Calculated properties

CdGa4MgO8 [F-43m]
functional: GGA-PBE
lowest optical phonon frequency at Γ (imaginary shown as negative): 125.5 1/cm
⟨ε_∞⟩: 4.135
isotropically averaged refractive index n(λ → ∞): 2.034
birefringence n_∥ − n_⊥ relative to the optic axis: 0.000